## Zn10SSe8Te (Cm, no. 8), under biaxial strain of -2% in the (001) plane
PBEsol results
lattice constant a: 27.89 Å
lattice constant b: 3.925 Å
lattice constant c: 8.134 Å
density: 5.443 g/cm³
mean distance to the nearest neighbour: 2.406 Å
shortest distance from Te to its first shell of neighbours: 2.543 Å

## K2FeP2O7 (P-42_1m, no. 113)
PBE+U results
lattice constant a: 8.204 Å
lattice constant c: 5.633 Å

## ordered Hf0.5Zr0.5Se2 (P-4m2, no. 115), pressure: 1 GPa
PBEsol results
lattice constant a: 4.557 Å
lattice constant c: 6.594 Å
density: 7.101 g/cm³
mean distance to the nearest neighbour: 2.654 Å
shortest distance from Se to its first shell of neighbours: 2.649 Å
longest distance from Se to its first shell of neighbours: 3.319 Å

## BaSrHf2O6 (Fm-3m, no. 225), under biaxial strain of +1% in the (111) plane
PBE results
lattice constant a: 8.407 Å
density: 7.579 g/cm³
mean distance to the nearest neighbour: 2.272 Å
shortest distance from Hf to its first shell of neighbours: 2.102 Å
longest distance from Hf to its first shell of neighbours: 2.102 Å
strain normal to the (111) plane: -0.733 %

## YSc2Al3N6 (C2, no. 5)
PBEsol results
lattice constant a: 5.404 Å
lattice constant b: 9.188 Å
lattice constant c: 5.389 Å
density: 4.572 g/cm³
mean distance to the nearest neighbour: 2.076 Å
β of the conventional cell: 111.0 °

## HfNb2VC4 (R3m, no. 160)
r²SCAN results
lattice constant a: 3.147 Å
lattice constant c: 30.65 Å
density: 8.780 g/cm³
mean distance to the nearest neighbour: 2.203 Å

## ScBi2GaO6 (R-3, no. 148), under biaxial strain of -1% in the (0001) plane
PBEsol results
lattice constant a: 5.617 Å
lattice constant c: 13.63 Å
density: 8.406 g/cm³
mean distance to the nearest neighbour: 2.072 Å
shortest distance from O to its first shell of neighbours: 1.981 Å
longest distance from O to its first shell of neighbours: 2.086 Å

## PbCr3O7 (P2_1/m, no. 11)
PBE+U results
lattice constant a: 6.459 Å
lattice constant b: 3.800 Å
lattice constant c: 10.80 Å
β of the conventional cell: 97.80 °